CuAlP₂Se₆ monolayer with the CuInP₂S₆ prototype structure, in a form with the mobile ion in the middle plane, moved towards the phosphorus, on the polar form's lattice; r2SCAN+rVV10 (remark: not checked against measurements); energy relative to the polar form: 55.9 meV per 10-atom cell
CuInP₂Se₆ monolayer with the CuInP₂S₆ prototype structure, biaxially strained by +2%, polar distortion removed, polar-phase cell retained; DFT (r2SCAN) (remark: not checked against measurements); energy relative to the polar form: 225.56 meV per 10-atom cell
a CuInP2S6-type monolayer of CuBiP2Se6, in a form that is antipolar, with alternate rows of cells reversed, on the polar form's lattice; DFT (PBEsol) (remark: not checked against measurements); energy relative to the polar form: -74.1 meV per 10-atom cell
CuAlP₂S₆ monolayer with the CuInP₂S₆ prototype structure, PE phase, fixed FE cell; DFT (r2SCAN) (remark: not checked against measurements); energy relative to the polar form: 220.62 meV per 10-atom cell